Task: estimate the r2SCAN result for the W(V) defect in rhombohedral Sc3VRu4 (space group R-3m) (sublattice concentration 1/4).
Answer: electronic density of states near the Fermi level (within about 0.4 eV) 0.528 states/eV per atom

Task: estimate the PBEsol result for Co4Pd3 (space group Immm).
Answer: atomic volume 12 Å³/atom

Task: estimate the HSE06 result for a (010) film of Ca3YZr2N6 (thickness ≈ 10 Å, indexed as {11-20} in the underlying hexagonal cell, Sr substituted for the outermost Ca).
Answer: electronic density of states near the Fermi level (within about 0.2 eV) 0.396 states/eV per atom

Task: estimate the PBEsol+SOC result for the Hf(V) defect in orthorhombic Mg3V2O8 (magnesium orthovanadate) (space group Cmce) (sublattice concentration 1/4).
Answer: total spin moment per cell 1 Bohr magnetons, largest single-site spin moment (m_max) 0.255 Bohr magnetons and magnitude of the largest atomic orbital magnetic moment 0.004 Bohr magnetons

Q: What does PET-MAD-S 1.6 (machine-learned potential) give for the V(Ca)^{0} defect (20-fold site) in monoclinic Ca3Pt6PdB2 (space group C2/m) (vs. pure elements, 36 atoms/cell)?
A: The ΔE_f is 2.9 eV.

Q: What does N12-SX give for cubic MgCuP(110) surface (space group F-43m) (thickness t = 8.2 Å)?
A: The computed energy band gap is 1.2 eV.

Q: What does LDA+SOC give for the Ga(S)^{0} defect in tetragonal HfGaS (space group P4/nmm) (24 atoms/cell)?
A: The electronic density of states near the Fermi level (within about 0.4 eV) is 0.307 states/eV per atom.

Task: estimate the SG4 result for the Si(Te)^{0} defect in tetragonal TaSiTe (space group P4/nmm) (24 atoms/cell).
Answer: electronic density of states near the Fermi level (within about 0.4 eV) 0.453 states/eV per atom